Computed values

bixbyite In2O3 exposing an adsorbate-free (111) plane, surface In atom (bonded to 5 O, and to F of the adsorbate; 1.2 Å below the adsorbate-free surface's top heavy atom; one of 2 alike) beside reacted WF6 (split into F5W (on In and O) and F (on In)), at a coverage of 0.56/nm² | r2SCAN on r2SCAN+rVV10 geometries (remark: other products may be lower) | initial-state Bader charge of In (no core hole): 1.95 e | Bader charge on In in the core-hole state, including the charge of the hole: 2.39 e | max–min spread in initial-state In 3d5/2 chemical shifts among like atoms: 0.20 eV
bare InP(110), surface In atom (bonded to 3 P, and to O of the adsorbate; 0.5 Å below the adsorbate-free surface's top heavy atom) beside intact adsorbed H2O, coverage 0.68 per nm² | r2SCAN on r2SCAN+rVV10 geometries | initial-state Bader charge of In (no core hole): 1.01 e | Bader charge on In in the core-hole state, including the charge of the hole: 1.17 e